Computed values

r²SCAN run on FeMn3Si4 [R3] finished: bulk elastic modulus = 190 GPa
r²SCAN run on BeNi2Si2 [P-3m1] finished: bulk elastic modulus = 187 GPa
r²SCAN run on technetium monocarbide [I41md] finished: bulk elastic modulus = 387 GPa
r²SCAN run on HfMoTc2 [Fm-3m] finished: bulk elastic modulus = 247 GPa
r²SCAN run on Zn3Ta3C [Fd-3m] finished: bulk elastic modulus = 192 GPa
r²SCAN run on ordered Cs2SnBr1.5Cl4.5 [Cm] finished: bulk elastic modulus = 12 GPa
r²SCAN run on LaYB6F24 [R-3] finished: bulk elastic modulus = 16 GPa
r²SCAN+rVV10 run on Ga2SnS3 [P3m1] finished: bulk elastic modulus = 29 GPa
r²SCAN run on B6TeO12 [R-3] finished: bulk elastic modulus = 34 GPa
r²SCAN run on AlBe16Pd4Li3 [R3m] finished: bulk elastic modulus = 125 GPa
r²SCAN run on ordered Hf0.5Zr0.5As [R-3m] finished: bulk elastic modulus = 129 GPa
r²SCAN run on Ti6LiN7 [R-3] finished: bulk elastic modulus = 267 GPa
r²SCAN+rVV10 run on BeSiSe3 [Cc] finished: bulk elastic modulus = 46 GPa
r²SCAN+rVV10 run on Be13Cu2Te14 [P2221] finished: bulk elastic modulus = 63 GPa
r²SCAN run on AlMg2ScB8 [P6/mmm] finished: bulk elastic modulus = 174 GPa
r²SCAN run on scandium orthoaluminate [Pnma] finished: bulk elastic modulus = 170 GPa [measured: ScAlO3 (GdFeO3-type perovskite, Pnma): bulk modulus 218 GPa (isothermal, from high-pressure compression)]
r²SCAN run on CaTi2SnO6 [Pmc21] finished: bulk elastic modulus = 122 GPa
r²SCAN run on SnGe2O6 [C2/c] finished: bulk elastic modulus = 78 GPa
r²SCAN+rVV10 run on indium monoarsenide [Pa-3] finished: bulk elastic modulus = 59 GPa [measured: InAs (zincblende, F-43m): bulk modulus 57.9 GPa]
r²SCAN run on IrOs2Sc3Ge2B [Amm2] finished: bulk elastic modulus = 183 GPa
r²SCAN run on NbMgB4 [P6/mmm] finished: bulk elastic modulus = 204 GPa
r²SCAN+rVV10 run on W2Si3As3TeS3 [P-6] finished: bulk elastic modulus = 41 GPa
r²SCAN run on Zr2Hf2CN3 [R-3m] finished: bulk elastic modulus = 263 GPa
r²SCAN run on MgZrN2 [R-3m] finished: bulk elastic modulus = 190 GPa